First-principles data

| formula | symmetry | case | measured | method | remark | result |
|---|---|---|---|---|---|---|
| Zn₃V (111) surface | Pm3̄m | 8.7 Å film | - | DFT (PBEsol) | - | E_vac − EF 4.42 eV |
| Al₂Ga₃PAs₄ | R3m | - | - | GFN1-xTB (tight binding) | - | single-crystal elastic constant C44 27.13 GPa; Poisson's ratio from the Hill-averaged bulk and shear moduli 0.283; calculated Vickers hardness (empirical relation) 4.714 GPa |
| Li₅PCl₂ | P2/m | neutral lithium vacancy (VLi) (site 3 of 5), 32-atom cell, from the pure elements | - | DFT (PBEsol) | - | energy of formation 1.69 eV |
| ordered Sc₀.₅In₀.₅N (112̄0) surface | P3m1 | 7.1 Å film | - | PET-MAD-S 1.6 (machine-learned potential) | - | surface energy per unit area 1.60 J/m2 |
| L12 AuCu₃ (111) surface | Pm3̄m | 11.0 Å film | - | DFT (r2SCAN) | - | E_vac − EF 4.87 eV |
| NiCoPt₆Ge₄Si₄ | Cm | - | - | PET-OMat-S (machine-learned potential) | - | volume 15.2 Å^3/atom |
| CoMnS₂ (101̄0) surface | P3̄m1 | 5.7 Å film | - | DFT (PBEsol) | - | surface energy per unit area 0.55 J/m2 |
| Ga₄PN₂As | Amm2 | - | - | DFT (PBE) | doubtful: it includes the strain energy of another functional's geometry | formation energy referenced to the Amm2 phases of Ga₄P₃As and Ga₄N₃As 77.14 meV atom⁻¹ |
| ordered TiS₀.₅Se₁.₅ | P3m1 | iodine at the selenium position (ISe) (site 2 of 3), 1 in 12 | - | r2SCAN+D3(BJ) | - | electronic density of states near the Fermi level (within about 0.4 eV) 0.279 states/eV per atom |
| GeTiO₄ (100) surface | Cmmm | 6.4 Å film | - | DFT (LDA) | - | ionisation energy 8.09 eV |
| rhombohedral bismuth selenide | R3̄m | - | formation enthalpy = -33.5 kcal/mol (298 K, high-temperature calorimetry) | r2SCAN+rVV10 | doubtful: it includes the strain energy of another functional's geometry | formation enthalpy -0.44 eV/atom |
| ordered InTe₀.₅Se₀.₅ | R3m | nanosheet, 2 layers | - | PET-MAD-S 1.6+D3(BJ) (machine-learned potential) | - | cleaving energy 0.29 J/m2 |
| sodium hexafluoroarsenate | - | (001) thin film, about 8 Å thick (on the ordered crystal's own axes), with Cl for the outermost F | - | DFT (LDA) | - | ionisation energy 8.06 eV |
| Cd₃STe₂ (100) surface | I4̄m2 | 4.5 Å film | - | HSE06@PBE | - | ionisation energy 5.81 eV |
| dimolybdenum nitride (112̄0) surface | R3̄m | 7.3 Å film | - | DFT (r2SCAN) | doubtful: it includes the strain energy of another functional's geometry | surface energy per unit area 2.97 J/m2 |
| GeBiSbTe4 | R3m | sheet, 1 layer | - | rev-vdW-DF2 | doubtful | ionisation energy 4.84 eV |